Crystal	Symmetry	Case	Functional	Result
cubic Si₄GeC₃	P4̄3m	point defect H_C, H doping level: 8.33%	DFT-PBEsol	mean density of states in a window of roughly ±0.4 eV centred on EF 0.070 states/eV per atom
C14 CaMg₂	-	-	DFT (LDA)	mean density of states in a window of roughly ±0.4 eV centred on EF 0.685 states/eV per atom
TaW3Ge4Si4	Cm	-	DFT-r2SCAN	mean density of states in a window of roughly ±0.4 eV centred on EF 0.220 states/eV per atom; mixing enthalpy with respect to Cm WGeSi and Cm TaGeSi -6.448 meV atom⁻¹
orthorhombic NbW₂MoSe₈	Pmm2	point defect Cl_Se (site 1 of 4), 1 of 16 replaced	GFN1-xTB (tight binding)	mean density of states in a window of roughly ±0.4 eV centred on EF 0.539 states/eV per atom